## NbAs in I41md, free-standing 1.18 nm thick (001) film, 8 atomic layers, unlike faces with the top one Nb-terminated, with 8.3 H atoms/nm² adsorbed in an ordered layer on the top face
PBEsol + non-self-consistent spin-orbit coupling on rescaled r2SCAN geometries results
remark: functionals differ widely on its moments
density of states at the Fermi energy per conductor atom: 0.613 states/(eV atom)

## hexagonal Ru in No. 194, self-supporting film (orientation (112̄0), thickness 1.22 nm), 9 monolayers
r²SCAN results
remark: magnetic here, unlike the bulk, perhaps spuriously; functionals differ widely on its moments
electronic density of states at the Fermi energy, N(EF): 1.08 states/(eV atom)

## ZrN in Fm-3m, randomly placed C atoms on N sites, 5.8 per 100 lattice sites, or 12% of the N sites
GGA-PBEsol results
electronic density of states at the Fermi energy, N(EF): 0.34 states/(eV atom)

## Ir in Fm-3m, randomly placed Si atoms on Ir sites, 5.8 per 100 lattice sites
LDA on PBEsol geometries results
electronic density of states at the Fermi energy, N(EF): 0.87 states/(eV atom)

## cubic Rh in No. 225, self-supporting film (orientation (111), thickness 0.66 nm), 3 monolayers
RPBE on rescaled r2SCAN geometries results
electronic density of states at the Fermi energy, N(EF): 1.68 states/(eV atom)

## cubic Cu in No. 225, self-supporting film (orientation (111), thickness 0.83 nm), 4 monolayers
PBEsol on rescaled r2SCAN geometries results
electronic density of states at the Fermi energy, N(EF): 0.327 states/(eV atom)

## cubic RuSi in No. 221, self-supporting film (orientation (111), thickness 1.09 nm), 13 atomic planes, top and bottom surfaces terminated by silicon
r²SCAN results
electronic density of states at the Fermi energy, N(EF): 0.176 states/(eV atom)

## cubic ScAl₃ in No. 221, O atoms dispersed at random in the lattice interstices, N_defects/N_sites = 5.8/100
r2SCAN on PBEsol geometries results
electronic density of states at the Fermi energy, N(EF): 0.32 states/(eV atom)